SrCu2Sb2 [Cmme], lead substituting for antimony (5-fold site), 1 in 12
functional: r2SCAN
ΔE_sub: 1.12 eV

zinc-blende AlP, (1 1 0) facet, 7.7 Å film
functional: PBE
IP: 5.78 eV